Formula & Space group & System & Method & Result \\
\hline
HfNb$_2$P & #63 & - & HSEsol & calculated energy gap 0.00 eV \\
HfTa$_2$TiO$_8$ & #10 & pressure: 7.5 GPa & DFT-PBEsol & mean atomic volume 11.2 Å³/atom \\
Hf2TaS2Se4 & P3m1 & -0.8% uniaxial strain along [0001] & rev-vdW-DF2 & density of states within about 0.2 eV of the Fermi energy 0.323 states/eV per atom; strain energy E$_s$ 0.251 meV/atom; uniaxial tensile stress (negative in compression) -0.361 GPa \\
Sc2AuGe3 & P3m1 & - & DFT (r2SCAN) & E$_f$ -0.53 eV atom⁻¹ \\